DFT results

HCOOH* → HCOO* + H* on acac-precovered Ir(111) (3.1 acac/nm²) (1.61 nm² cell, acac: acetylacetonate) was studied in harmonic transition-state theory on r2SCAN+rVV10//rev-vdW-DF2 (remark: the same calculation in rev-vdW-DF2 missed its lab check on clean surfaces' barriers; the layer rearranges into a lower form than its reference; the layer has a lower arrangement that the search missed; counts from the reactant's rearranged layer; the top may be too high, as its layer is in a higher form than the reactant's; the search may have missed a lower arrangement of the layer), where its log10(k_1/s⁻¹), forward step, T = 200 °C equals 6.9, its log10(k_1/s⁻¹), forward step, T = 300 °C equals 7.7 and its log10(k_1/s⁻¹), forward step, T = 400 °C equals 8.3.
Li on Al's site next to Ti on Al's site in wurtzite AlN (P63mc) (charge +1, spin 1, about C1 symmetry, nucleus: Al with 4 N at 1.86 to 1.89 Å, 1.89 Å from the atom with the most spin) was studied in r2SCAN on HSE06 geometries (remark: the ground state is unsure; the isotropic part lacks core polarization), where its ²⁷Al isotropic hyperfine coupling constant equals -13.3 MHz and its ²⁷Al dipolar hyperfine coupling b (A_∥ = a_iso + 2b) equals 0.36 MHz.
The reaction AsH3(g) + Cl* → AsH2* + HCl(g) (exchange with a surface group; the molecule's H atom bonds to the surface group's Cl atom, and the rest of the molecule stays on the surface) at a surface Ga atom on GaSb (110) surface, otherwise clean (neighbouring Sb atom carrying H, lateral cell area 1.58 nm²) was studied in transition-state theory on HSE06-D3(BJ)//r2SCAN+rVV10 (remark: not checked against measurements; the products lie above the transition state), where its log₁₀ of the rate of crossing the barrier from the gas, per free site, in s⁻¹, at p = 1 Torr and T = 400 °C equals 3.9, its log₁₀ of the rate of crossing the barrier from the gas, per free site, in s⁻¹, at p = 1 Torr and T = 550 °C equals 3.9, its log₁₀ of the rate of crossing the barrier from the gas, per free site, in s⁻¹, at p = 1 Torr and T = 700 °C equals 3.8, its log10(k/s⁻¹) from the adsorbed state at 400 °C equals 7.3, its log10(k/s⁻¹) from the adsorbed state at 550 °C equals 8.4 and its log10(k/s⁻¹) from the adsorbed state at 700 °C equals 9.2.
An O vacancy with 2 Al in place of Hf and Zr beside it (charge -2; 1.0 Å into the orthorhombic Hf0.5Zr0.5O2 from the interface; nearest its centre are O at 1.9 Å, Si at 1.9 Å and Al at 2.0 Å) in a stack of orthorhombic Hf0.5Zr0.5O2(100) slab supported on non-crystalline SiO2 was studied in PBEsol on HSE06 geometries (remark: atoms' shifts narrowly missed their lab check; one small model of the interface; the alloy is an ordered stand-in), where its initial-state O 1s XPS shift produced by the defect at a single atomic site 2.8 Å from its center equals -1.01 eV, its initial-state O 1s XPS shift produced by the defect at a single atomic site 2.9 Å from its center equals -0.70 eV, its initial-state Hf 4f XPS shift produced by the defect at a single atomic site 3.2 Å from its center equals -0.42 eV, its initial-state O 1s XPS shift produced by the defect at a single atomic site 3.3 Å from its center equals -0.85 eV, its defect-induced ΔE_B(O 1s) (initial state, one atom 3.4 Å from the defect center, lower of 2 distinct values there) equals -1.46 eV and its defect-induced O 1s core-level binding energy shift (initial-state approximation, single atom at 3.4 Å from the defect centre, higher-valued of 2 groups there) equals -0.88 eV.
An Ag dopant on a Ga site in wurtzite GaN (charge -1, spin 1/2, about C3v symmetry, nucleus: Ag with 4 N at 2.14 to 2.20 Å, part of the defect, 2.14 Å from the atom with the most spin) was studied in hybrid DFT (HSE06) (remark: transition-metal guests' couplings missed their lab check; the orbital term is left out, and may be large), where its smallest-magnitude principal value of the ¹⁰⁷Ag hyperfine tensor equals 28.2 MHz, its ¹⁰⁷Ag A-tensor principal component (second largest in magnitude) equals 116 MHz, its strongest principal component of the silver-107 hyperfine interaction equals 116 MHz and its core-polarization part of the isotropic ¹⁰⁷Ag hyperfine coupling equals 11.9 MHz.
scandium and vanadium co-doped Hf0.5Zr0.5O2, monoclinic P21/c polymorph, 9.38% and 9.38% of cation sites respectively (no applied stress, one SQS realization with cell contents Hf13Zr13Sc3V3O64) was studied in r2SCAN+rVV10 (remark: not checked against measurements), where its energy relative to the polar orthorhombic Pca2_1 phase equals -27.9 meV per formula unit.
A Li interstitial defect in Ta2AlC (P63/mmc, #194) was studied in DFT (r2SCAN), where its atomic magnetic moment of lithium equals 0 μ_B, its relaxation volume ΔV_rel equals 7.0 Å³, its d_min(Li-Al) equals 2.18 Å and its d_min(Li-Ta) equals 2.81 Å.
Within r2SCAN+rVV10, the etch step (*N)2(*NH)SiF + FNO(g) → (*N)2SiF2 + *NH(NO) (FNO breaking the Si-N back bond (to *NH)) on β-Si3N4(0001) with 6.0 F and 6.0 NH per nm² (1.50 nm² cell) (remark: this method missed its lab check on barriers; a lower path may exist) is found to have a forward barrier from the adsorbed state of 1.20 eV, an E(TS) − E(separated reactants) of 0.80 eV, a reverse activation energy from an intermediate of 0.20 eV and an overall activation energy (maximum energy increase from any state to any subsequent state) of 1.20 eV.
Within r2SCAN on r2SCAN+rVV10 geometries, a free-standing (101) film of 5 cation layers cut from tetragonal (P42/nmc) Hf0.5Zr0.5O2 (indexed on a 3.6 × 3.6 × 5.2 Å cell, Hf and Zr in alternate planes, with 2 × (O replaced by 2 F) on each face per 45 Å² cell) (remark: not checked against measurements; the bare film is only metastable) is found to have a ΔE_rxn per O exchanged for 2 F (clean-slab reference, HF consumed, H2O formed, negative if favored) of -2.259 eV.
HCHO* → CH2* + O* on Mo(110) already carrying 4.5 × 10¹⁴ N(CH3)2/cm² (1.12 nm² surface supercell) was studied in RPBE//rev-vdW-DF2 (remark: the layer rearranges into a higher form than its reference, and a lower one may exist), where its forward barrier E_a,fwd, referenced to the adsorbed reactant equals 0.81 eV, its activation energy of the reverse reaction from the separately adsorbed products equals 2.25 eV and its change in transition-state energy from the clean surface, with both energies relative to the gas equals 1.20 eV.
Within DFT (r2SCAN), the recoil ejection of O from the surface of rearranged form of fluorinated β-Ga2O3(010), with terminal F and bridging F (kick 25° from the outward normal at a random open azimuth to the O atom with 3 O-Ga bonds to the surface, 1.75 Å below the highest atom, 1.37 nm² cell at 0 K) is found to have an average O-Ga bond length to the surface before the kick of 1.89 Å, a net atomic charge from Bader analysis of the O atom about to be kicked of -1.27 e and an average QTAIM charge of the Ga atoms directly bonded to it before the impulse of 2.00 e.
Within r2SCAN ΔSCF, an In atom (with a share of the trapped electrons; neighbours O at 2.06, 2.11 and 2.13 Å; nearest metal Ga at 2.64 Å; 5.34 Å from the defect) at interstitial H (charge -1; as a hydroxyl; nearest metals In at 2.5 Å, In at 2.7 Å, In at 2.7 Å, In at 2.7 Å and In at 2.8 Å) in amorphous ternary oxide containing indium and gallium in a mole ratio of 2 to 1 (remark: not checked against measurements; a learned potential made the glass; metals trap two of the electrons, and in HSE06 such forms are almost never as stable as charge +1; includes a lasting rearrangement of the glass; without the cell's charged background, about 0.2 eV higher per unit of positive charge) is found to have an In 3d core-level binding energy shift relative to the In average in the defect-free film of 0.03 eV.
The etch step *Al + *OH + HF(g) → *Al-F + H2O(g) (HF turning OH into H2O) on hydroxylated α-Al2O3(1-102) slab with a terminal OH density of 4.1 nm⁻² and a bridging OH density of 4.1 nm⁻² (1.22 nm² supercell) was studied in r2SCAN+rVV10, where its slab HOMO energy vs. vacuum before the reaction step equals -6.53 eV, its pre-reaction lowest unoccupied energy level of the slab with respect to vacuum equals -1.34 eV, its highest occupied eigenvalue of the reacted slab, referenced to the vacuum level, with no gas-phase products present equals -6.79 eV and its lowest unoccupied energy level of the slab relative to vacuum after the reaction step and removal of any gaseous product equals -1.76 eV.
the transfer of one hydrogen atom from Ni(CH2CHCH2)2* to the surface, leaving Ni(CH2CHCH2)(CH2CHCH)*, on Ni/Si-terminated NiSi(111) with Si preadsorbed at an areal density of 2.6 nm⁻² (1.16 nm² surface supercell) was studied in harmonic transition-state theory on r2SCAN+rVV10//rev-vdW-DF2 (remark: the same calculation in rev-vdW-DF2 missed its lab check on clean surfaces' barriers; the barrier may be too low, as DFT didn't follow the whole path; may be too fast, as any rise to the separated fragments isn't counted), where its log10(k_1/s⁻¹), forward step, T = 200 °C equals -0.6, its log10(k_1/s⁻¹), forward step, T = 300 °C equals 1.7, its log10(k_1/s⁻¹), forward step, T = 400 °C equals 3.4 and its log10 of the reactive sticking probability at 300 °C equals 0.0.
A vanadium dopant on a Zn site in wurtzite ZnO (ground-state configuration in each charge state) was studied in DFT (r2SCAN) (remark: not checked against measurements), where its min eig(P_ij), elastic dipole tensor, q = +3, E_F − E_VBM = 0 (positive for expansion) equals 11.7 eV, its middle of the three eigenvalues of the elastic dipole P, charge state q = +3, Fermi level pinned at the VBM, P > 0 for expansion equals 15.1 eV and its elastic dipole tensor, max. principal value (q = +3, E_F at VBM, > 0 for expansion) equals 15.1 eV.
Within LAK on r2SCAN geometries, substitutionally Mo-doped MgZnO2 (Pmc21, 6.25% of Zn sites, 1.3×10²¹ cm⁻³) (ordered alloy, periodic array of neutral dopants, at the undoped r2SCAN lattice, site symmetry 1, no spin-orbit coupling) (remark: not checked against measurements; another form is close in energy, and other methods may prefer it; its carriers are neither clearly free nor bound) is found to have a total magnetization per dopant atom of 3.94 μ_B, a local magnetic moment of Mo of 2.79 μ_B and a spin magnetic moment on the atoms coordinating Mo of 0.32 μ_B.
Within LC-ωPBE-D3(BJ)/SMD//B3LYP-D4, the aqueous cleavage of the W-O bond of WO2(OH)-OWO2OH (a cluster model of WO3) by acetic acid (3 further explicit waters, etchant at 1 mol/L, a path on which the metal first binds the new group) (remark: this method missed its lab check; the change with temperature is unreliable; the metal has fewer neighbors than in many solids, so may react far more easily than its film; the metal may hold too few waters; ωB97M-V's barriers on metals are below measured ones; forms with a further bridge, which can be much lower, were left out) is found to have a log10 of the Eyring rate constant per bond (s⁻¹) at 80 °C and 1 M etchant of 6.2.
Within r2SCAN+rVV10, a surface O atom (bonded to 2 Hf, and to Ta of the adsorbate; 0.1 Å above the adsorbate-free surface's top heavy atom) beside intact adsorbed Ta(NMe2)5 on pristine (-111) facet of m-HfO2 (areal coverage of 0.76 per square nanometer) (remark: partly dissociated, with a bond stretched by over 18%) is found to have a minimum bond distance r_min(O–Hf) of 2.13 Å, an O-Hf bond length (max) of 2.19 Å and an O–Ta(ads) bond length of 1.99 Å.
Within LAK on r2SCAN geometries, an O atom (bonded to 4 Zn; 3.01 Å from the defect) at interstitial H (charge -1; as H on metal; nearest metals Zn at 1.6 Å, Zn at 1.6 Å, Zn at 2.6 Å, Zn at 2.7 Å and Zn at 2.9 Å) in amorphous ternary oxide containing indium and zinc in a mole ratio of 1 to 5 (remark: such values missed their lab check; a learned potential made the glass; the structure isn't a minimum in HSE06; usually not the lowest form at this charge; includes a lasting rearrangement of the glass) is found to have a nuclear quadrupole coupling constant C_Q of ¹⁷O of 3.20 MHz.
A C atom (bonded to 2 H, O and C; one of 3 alike) of intact adsorbed Al(OEt)3 on OH-terminated α-cristobalite SiO2(101) bearing 4.9 single Si–OH groups per square nanometer (areal coverage of 0.61 per square nanometer) was studied in HSE06 ΔSCF on r2SCAN+rVV10 geometries (remark: its lab check passed, but had no case like this), where its C 1s BE (vs. E_vac of the adsorbate-free surface, one-point calibration to experiment) equals 291.72 eV.
Within ωB97X-D3(BJ), gaseous P(OH)(OiPr)2⁺ (doublet, cation of: hydroxydiisopropoxyphosphine) is found to have a P partial atomic charge (Hirshfeld) of 0.57 e, a Hirshfeld charge on the OH ligand of 0.07 e, a Hirshfeld charge on each isopropoxo ligand of 0.18 e, a Hirshfeld spin population ρ_spin(P) of 0.58, a sum of Hirshfeld spin populations on O and H of the hydroxo ligand of 0.12 and a Hirshfeld spin population on each isopropoxo ligand of 0.15.
Within HISS, a Ru dopant on an In site in cubic In2O3 (6-fold O-coordinated In site, mean distance 2.18 Å, total magnetic moment 3 μB for q = +2 and 2 μB for q = +1) (remark: such barriers missed their lab check, and real ones can be far lower) is found to have an activation barrier for capture of an electron at charge +2, Marcus model of 0.43 eV.
An O atom (bonded to 2 In, 1 Ga and 1 Zn; to 2 In and 1 Ga without the defect; 3.93 Å from the defect) at an O vacancy with two H 2.2 and 4.7 Å away (charge +2; as one H on metal and a hydroxyl; the missing O was bonded to 2 In, 1 Ga and 1 Zn; the metals nearest to the vacant site are Zn at 2.0 Å, Ga at 2.1 Å, In at 2.5 Å, In at 2.9 Å and Ga at 3.2 Å) in amorphous In-Ga-Zn oxide (In:Ga:Zn = 1:2:1) was studied in LAK on r2SCAN geometries (remark: such values missed their lab check; a learned potential made the glass), where its nuclear quadrupole coupling constant C_Q of ¹⁷O equals 3.46 MHz.
Within DFT (r2SCAN), a Zn atom (bonded to 4 O; 2.83 Å from the defect) at an O vacancy with one H 2.5 Å away (charge -1; as H on metal; the missing O was bonded to 1 In and 3 Zn; the metals nearest to the vacant site are Zn at 1.5 Å, Zn at 1.7 Å, In at 2.1 Å, Zn at 2.1 Å and Zn at 3.1 Å) in amorphous ternary oxide containing indium and zinc in a mole ratio of 1 to 3 (remark: not checked against measurements; a learned potential made the glass; it may ionize in a larger cell; metals trap two of the electrons, and in HSE06 such forms are almost never as stable as charge +1; without the cell's charged background, about 0.2 eV higher per unit of positive charge; with the core hole its sign may differ) is found to have an initial-state Zn 1s core-level binding energy shift relative to the Zn average in the defect-free film of -0.20 eV and a defect-induced initial-state shift in the Zn 1s binding energy of the same atom of -0.39 eV.
Within DFT (r2SCAN), an O atom (bonded to 1 In and 3 Zn; 3.99 Å from the defect) at interstitial H (charge -1; as H on metal; nearest metals Zn at 1.6 Å, In at 1.9 Å, Zn at 2.1 Å, Zn at 2.6 Å and Zn at 3.2 Å) in amorphous In-Zn oxide (In:Zn = 1:2) (remark: not checked against measurements; a learned potential made the glass; usually not the lowest form at this charge; without the cell's charged background, about 0.2 eV higher per unit of positive charge; with the core hole its sign may differ) is found to have an initial-state O 1s core-level binding energy shift relative to the O average in the defect-free film of -0.16 eV and a defect-induced initial-state shift in the O 1s binding energy of the same atom of -0.05 eV.
polar orthorhombic (Pca21) Hf0.5Zr0.5O2 with Y on 6.25% of the cation sites and P on 6.25% of the cation sites (stress-free, one quasi-random Hf14Zr14Y2P2O64 cell) was studied in r2SCAN+rVV10 (remark: not checked against measurements), where its orientationally averaged ε_∞ equals 4.69.
the reaction WOCl4 + HN(CH3)2 → WO(N(CH3)2)Cl3 + HCl in the gas phase was studied in ωB97X-D3(BJ), where its length of the newly formed W–N bond in the first product equals 1.89 Å, its Mayer bond order of the first product's new tungsten–nitrogen bond equals 1.34, its q_W (Hirshfeld, product 1) equals 0.68 e, its distance between the newly bonded H and Cl atoms in the second product equals 1.28 Å and its H-Cl Mayer BO (bond formed, product 2) equals 0.99.
the gas-phase reaction W(CO)5(NH3) → W(CO)5 + NH3 was studied in a collision-limit estimate on ωB97M(2)//PBE0-D3(BJ) (remark: not checked against measurements), where its upper-bound log10 k(p→∞) at 200 °C, with k in s⁻¹ equals 1.4, its upper-bound log10 k(p→∞) at 300 °C, with k in s⁻¹ equals 4.1 and its upper-bound log10 k(p→∞) at 400 °C, with k in s⁻¹ equals 6.0.
the reaction Ni(CH2CHCH2)(Cp)* → Ni(Cp)* + CH2CHCH2* on Al/Ni-terminated NiAl(110) precovered with 5.3 CH3 per nm² (0.94 nm² surface supercell) was studied in harmonic transition-state theory on RPBE//rev-vdW-DF2 (remark: DFT didn't follow the whole path; may be too fast, as any rise to the separated fragments isn't counted), where its log10 of the reactive sticking coefficient at 300 °C, neglecting site blocking by the layer equals -22.3.
A C atom (bonded to 2 H, O and C; one of 3 alike) of intact adsorbed (3-aminopropyl)triethoxysilane on clean Cu(111) (areal coverage of 0.67 per square nanometer) was studied in r2SCAN ΔSCF on r2SCAN+rVV10 geometries (remark: not checked against measurements), where its core-level C 1s binding-energy shift (relative to C bonded to 2 H, O and C in gaseous APTES, after adding the adsorbate-free surface's work function) equals -0.81 eV, its initial-state part of the C 1s shift (relative to C bonded to 2 H, O and C in gaseous APTES, after adding the adsorbate-free surface's work function) equals 1.16 eV and its final-state (screening) part of the C 1s shift (relative to C bonded to 2 H, O and C in gaseous APTES, after adding the adsorbate-free surface's work function) equals -1.97 eV.
Within ωB97M-V//ωB97X-D3(BJ), the gas-phase ligand exchange VOCl3 + Al(N(CH3)2)3 → VO(N(CH3)2)Cl2 + Al(N(CH3)2)2Cl is found to have a κ_Eckart (highest TS, 100 °C) of 1, a κ_Eckart (highest TS, 200 °C) of 1, a κ_Eckart (highest TS, 300 °C) of 1 and a κ_Eckart (highest TS, 400 °C) of 1.
Within RPBE, a Pt monomer on bare ZrN(100) (remark: the same calculation in r2SCAN+rVV10 missed its lab check on barriers; the program warned about an electronic state) is found to have a minimum activation energy for surface diffusion by hopping of 0.336 eV.